Task: estimate the r²SCAN result for Co substituting for Ni at the (011) twin boundary in MnP-type NiSi (most stable site, one solute atom per 0.66 nm²).
Answer: shortest Co-Si distance from the solute 2.22 Å, shortest Co-Ni distance from the solute 2.59 Å, Bader charge of the Co solute -0.70 e and Voronoi volume of the Co solute 11.0 Å³